At the HSE06 ΔSCF on r2SCAN geometries level, an In atom (with a share of the trapped electrons; neighbours O at 2.12, 2.23, 2.25 and 2.28 Å; H at 2.03 Å; nearest metal Ga at 2.76 Å; 1.98 Å from the defect) at an O vacancy with one H 2.8 Å away (charge -1; as H on metal; the missing O was bonded to 3 In and 1 Ga; the metals nearest to the vacant site are Ga at 1.4 Å, In at 2.0 Å, In at 2.5 Å, In at 3.6 Å and Ga at 3.9 Å) in amorphous In-Ga-Zn oxide (In:Ga:Zn = 3:1:1) (remark: not checked against measurements; a learned potential made the glass; metals trap two of the electrons, and in HSE06 such forms are almost never as stable as charge +1; without the cell's charged background, about 0.2 eV higher per unit of positive charge) shows a core-level In 3d binding-energy shift (relative to its element's mean in the defect-free film) of -0.24 eV.
At the r2SCAN+rVV10 level, one H2 molecule in In₂O₃ in non-crystalline form (at one cell's bottleneck, in a ring of 4 In and 4 O atoms, centred 1.81 Å from the nearest atom of the undisturbed glass, closest contact H to O 1.89 Å, at the transition state) (remark: a learned potential made the glass; bonds of the glass change; for the intact gas, which may also react with the glass) shows a Bader charge of the molecule of -0.03 e, a bond length in the molecule of 0.756 Å, a largest displacement of an atom of the glass of 0.70 Å and a strain energy of the glass of 0.70 eV.
According to DFT (r2SCAN), a V_O defect in the vicinity of the polar-face 4H-SiC/nitrided SiO₂ interface (0.6 Å into the amorphous SiO2 from interface 2, the C face, (000-1), of 4H-SiC against nitrided SiO2, total charge 0, reaction: Si-C + H2O → Si-OH + H-C) (remark: one path at one site in one model; an end point may not be fully relaxed; may include a change elsewhere in the stack; not checked against measurements) has an energy of the transition state relative to the neutral site alone and H2O in the gas of 1.17 eV and an energy of the final state relative to the neutral site alone and H2O in the gas of -0.82 eV.
According to PBEsol on r2SCAN geometries, dissolved Ge in RuTi [Pm-3m] (rich limits set by the pure elements or spontaneous vacancies, ignoring other compounds) (remark: the same calculation in r2SCAN missed its lab check; this route is in doubt) has an equilibrium activation energy of diffusion by Ru vacancies, from its most stable site (Ru-rich) of 8.91 eV, an equilibrium activation energy of diffusion by Ti vacancies, from its most stable site (Ru-rich) of 4.89 eV, an equilibrium activation energy of diffusion by Ru vacancies, from its most stable site (Ti-rich) of 5.21 eV and an equilibrium activation energy of diffusion by Ti vacancies, from its most stable site (Ti-rich) of 7.22 eV.